DFT results

tetragonal Ti3Pt4Sb4 in I-42m / DFT-r2SCAN / frequency of the highest phonon mode: 280 1/cm / maximum ω_LO(Γ): 276 1/cm / first moment of the normalized phonon density of states: 164 1/cm / Debye temperature from the mean lattice vibrational frequency: 315 K / largest gap in the vibrational density of states (VDOS): 32 1/cm / vibrational energy at 0 K: 30.5 meV atom⁻¹
orthorhombic Ca7IrN6 in Ibam / DFT-r2SCAN / frequency of the highest phonon mode: 699 1/cm / first moment of the normalized phonon density of states: 287 1/cm / Debye temperature from the mean lattice vibrational frequency: 551 K / largest gap in the vibrational density of states (VDOS): 70 1/cm / vibrational energy at 0 K: 53.4 meV atom⁻¹ / constant-volume specific heat (Cv, 298 K): 0.525 J/(g K)
alpha-KHoW2O8 / DFT-r2SCAN / frequency of the highest phonon mode: 950 1/cm / maximum ω_LO(Γ): 946 1/cm / first moment of the normalized phonon density of states: 368 1/cm / Debye temperature from the mean lattice vibrational frequency: 705 K / largest gap in the vibrational density of states (VDOS): 70 1/cm / vibrational energy at 0 K: 68.4 meV atom⁻¹
AgScP2Se6 in P-31c / r2SCAN+rVV10 / frequency of the highest phonon mode: 484 1/cm / first moment of the normalized phonon density of states: 183 1/cm / Debye temperature from the mean lattice vibrational frequency: 351 K / largest gap in the vibrational density of states (VDOS): 108 1/cm / vibrational energy at 0 K: 34.0 meV atom⁻¹ / constant-volume specific heat (Cv, 298 K): 0.331 J/(g K)
collinsite (Ca2Mg(PO4)2·2H2O) / DFT-r2SCAN / frequency of the highest phonon mode: 3286 1/cm / maximum ω_LO(Γ): 3286 1/cm / first moment of the normalized phonon density of states: 721 1/cm / Debye temperature from the mean lattice vibrational frequency: 1383 K / largest gap in the vibrational density of states (VDOS): 1187 1/cm / vibrational energy at 0 K: 134.1 meV atom⁻¹
ussingite (Na2AlSi3O8(OH)) / DFT-r2SCAN / frequency of the highest phonon mode: 2419 1/cm / maximum ω_LO(Γ): 2418 1/cm / first moment of the normalized phonon density of states: 546 1/cm / Debye temperature from the mean lattice vibrational frequency: 1048 K / largest gap in the vibrational density of states (VDOS): 1030 1/cm / vibrational energy at 0 K: 101.6 meV atom⁻¹
orthorhombic ZnCoPdO4 in Imma / r2SCAN+U (remark: may be too low, without LO-TO splitting) / frequency of the highest phonon mode: 650 1/cm
orthorhombic CsRb3Se2 in Pmc21 / r2SCAN+rVV10 / frequency of the highest phonon mode: 152 1/cm / maximum ω_LO(Γ): 152 1/cm / first moment of the normalized phonon density of states: 74 1/cm / Debye temperature from the mean lattice vibrational frequency: 142 K / largest gap in the vibrational density of states (VDOS): 0 1/cm / vibrational energy at 0 K: 13.8 meV atom⁻¹
sidorenkite (Na3Mn(CO3)(PO4)) / r2SCAN+U / frequency of the highest phonon mode: 1580 1/cm / maximum ω_LO(Γ): 1577 1/cm / first moment of the normalized phonon density of states: 446 1/cm / Debye temperature from the mean lattice vibrational frequency: 856 K / largest gap in the vibrational density of states (VDOS): 275 1/cm / vibrational energy at 0 K: 83.0 meV atom⁻¹
triclinic YPSe3S in P-1 / r2SCAN+rVV10 / frequency of the highest phonon mode: 533 1/cm / maximum ω_LO(Γ): 530 1/cm / first moment of the normalized phonon density of states: 197 1/cm / Debye temperature from the mean lattice vibrational frequency: 378 K / largest gap in the vibrational density of states (VDOS): 138 1/cm / vibrational energy at 0 K: 36.6 meV atom⁻¹
monoclinic Ta4CN in C2/m / DFT-r2SCAN / frequency of the highest phonon mode: 678 1/cm / first moment of the normalized phonon density of states: 297 1/cm / Debye temperature from the mean lattice vibrational frequency: 569 K / largest gap in the vibrational density of states (VDOS): 295 1/cm / vibrational energy at 0 K: 55.2 meV atom⁻¹ / constant-volume specific heat (Cv, 298 K): 0.162 J/(g K)
monoclinic Ba2Cu2Cd2S5 in C2/m / DFT-r2SCAN / frequency of the highest phonon mode: 306 1/cm / maximum ω_LO(Γ): 306 1/cm / first moment of the normalized phonon density of states: 153 1/cm / Debye temperature from the mean lattice vibrational frequency: 294 K / largest gap in the vibrational density of states (VDOS): 23 1/cm / vibrational energy at 0 K: 28.5 meV atom⁻¹
monoclinic KSbCl6 in C2/c / r2SCAN+rVV10 / frequency of the highest phonon mode: 361 1/cm / maximum ω_LO(Γ): 361 1/cm / first moment of the normalized phonon density of states: 165 1/cm / Debye temperature from the mean lattice vibrational frequency: 316 K / largest gap in the vibrational density of states (VDOS): 71 1/cm / vibrational energy at 0 K: 30.7 meV atom⁻¹
monoclinic CsRbVS3 in C2/m / r2SCAN+rVV10 / frequency of the highest phonon mode: 517 1/cm / maximum ω_LO(Γ): 517 1/cm / first moment of the normalized phonon density of states: 180 1/cm / Debye temperature from the mean lattice vibrational frequency: 346 K / largest gap in the vibrational density of states (VDOS): 99 1/cm / vibrational energy at 0 K: 33.5 meV atom⁻¹
CuScF5 in C2/c / DFT-r2SCAN / frequency of the highest phonon mode: 707 1/cm / maximum ω_LO(Γ): 707 1/cm / first moment of the normalized phonon density of states: 283 1/cm / Debye temperature from the mean lattice vibrational frequency: 543 K / largest gap in the vibrational density of states (VDOS): 0 1/cm / vibrational energy at 0 K: 52.7 meV atom⁻¹
orthorhombic CaMn2O4 in Cmcm / r2SCAN+U (remark: has imaginary modes; may be too low, without LO-TO splitting) / frequency of the highest phonon mode: 770 1/cm
cubic In4Sb3As in P-43m / r2SCAN+rVV10 (remark: may be too low, without LO-TO splitting) / frequency of the highest phonon mode: 206 1/cm
CrV2Se2S4 in Pc / r2SCAN+rVV10 (remark: may be too low, without LO-TO splitting) / frequency of the highest phonon mode: 420 1/cm
trigonal AgNiGaF6 in P-31c / r2SCAN+U / frequency of the highest phonon mode: 532 1/cm / maximum ω_LO(Γ): 532 1/cm / first moment of the normalized phonon density of states: 270 1/cm / Debye temperature from the mean lattice vibrational frequency: 518 K / largest gap in the vibrational density of states (VDOS): 36 1/cm / vibrational energy at 0 K: 50.2 meV atom⁻¹
Cs2NiP2S6 in P21/c / r2SCAN+rVV10 / frequency of the highest phonon mode: 648 1/cm / maximum ω_LO(Γ): 644 1/cm / first moment of the normalized phonon density of states: 227 1/cm / Debye temperature from the mean lattice vibrational frequency: 435 K / largest gap in the vibrational density of states (VDOS): 115 1/cm / vibrational energy at 0 K: 42.1 meV atom⁻¹
monoclinic SrCaTi2Ge2O10 in P21 / DFT-r2SCAN / frequency of the highest phonon mode: 888 1/cm / maximum ω_LO(Γ): 885 1/cm / first moment of the normalized phonon density of states: 377 1/cm / Debye temperature from the mean lattice vibrational frequency: 723 K / largest gap in the vibrational density of states (VDOS): 44 1/cm / vibrational energy at 0 K: 70.1 meV atom⁻¹
Sr3MgGe2O8 in C2/c / DFT-r2SCAN / frequency of the highest phonon mode: 858 1/cm / maximum ω_LO(Γ): 858 1/cm / first moment of the normalized phonon density of states: 331 1/cm / Debye temperature from the mean lattice vibrational frequency: 635 K / largest gap in the vibrational density of states (VDOS): 211 1/cm / vibrational energy at 0 K: 61.6 meV atom⁻¹
orthorhombic Co2Ge in Pnma / DFT-r2SCAN / frequency of the highest phonon mode: 317 1/cm / first moment of the normalized phonon density of states: 196 1/cm / Debye temperature from the mean lattice vibrational frequency: 376 K / largest gap in the vibrational density of states (VDOS): 0 1/cm / vibrational energy at 0 K: 36.4 meV atom⁻¹ / constant-volume specific heat (Cv, 298 K): 0.362 J/(g K)
rhombohedral BaCa(SeO4)2 in R-3 / DFT-r2SCAN / frequency of the highest phonon mode: 918 1/cm / maximum ω_LO(Γ): 918 1/cm / first moment of the normalized phonon density of states: 370 1/cm / Debye temperature from the mean lattice vibrational frequency: 710 K / largest gap in the vibrational density of states (VDOS): 378 1/cm / vibrational energy at 0 K: 68.8 meV atom⁻¹
BaSr4Fe5O15 in P4/mmm / r2SCAN+U (remark: may be too low, without LO-TO splitting) / frequency of the highest phonon mode: 539 1/cm
orthorhombic Ba2AlSnS5 in Cmc21 / r2SCAN+rVV10 (remark: has imaginary modes; may be too low, without LO-TO splitting) / frequency of the highest phonon mode: 480 1/cm
Ti2NbC in C2/m / DFT-r2SCAN / frequency of the highest phonon mode: 712 1/cm / first moment of the normalized phonon density of states: 316 1/cm / Debye temperature from the mean lattice vibrational frequency: 607 K / largest gap in the vibrational density of states (VDOS): 180 1/cm / vibrational energy at 0 K: 58.8 meV atom⁻¹ / constant-volume specific heat (Cv, 298 K): 0.399 J/(g K)
orthorhombic U2TiS5 in Pnma / DFT-r2SCAN (remark: has imaginary modes; may be too low, without LO-TO splitting) / frequency of the highest phonon mode: 345 1/cm
monoclinic BaMo2(P2O7)2 in C2/c / r2SCAN+U / frequency of the highest phonon mode: 1245 1/cm / maximum ω_LO(Γ): 1237 1/cm / first moment of the normalized phonon density of states: 496 1/cm / Debye temperature from the mean lattice vibrational frequency: 951 K / largest gap in the vibrational density of states (VDOS): 170 1/cm / vibrational energy at 0 K: 92.2 meV atom⁻¹
orthorhombic BaNi2Ge in Pmmn / DFT-r2SCAN / frequency of the highest phonon mode: 289 1/cm / first moment of the normalized phonon density of states: 147 1/cm / Debye temperature from the mean lattice vibrational frequency: 283 K / largest gap in the vibrational density of states (VDOS): 0 1/cm / vibrational energy at 0 K: 27.4 meV atom⁻¹ / constant-volume specific heat (Cv, 298 K): 0.290 J/(g K)
Ca2PtScO6 in P21/c / DFT-r2SCAN (remark: may be too low, without LO-TO splitting) / frequency of the highest phonon mode: 739 1/cm
tetragonal MgHgCd2Se4 in I-42m / r2SCAN+rVV10 / frequency of the highest phonon mode: 302 1/cm / maximum ω_LO(Γ): 302 1/cm / first moment of the normalized phonon density of states: 136 1/cm / Debye temperature from the mean lattice vibrational frequency: 260 K / largest gap in the vibrational density of states (VDOS): 80 1/cm / vibrational energy at 0 K: 25.2 meV atom⁻¹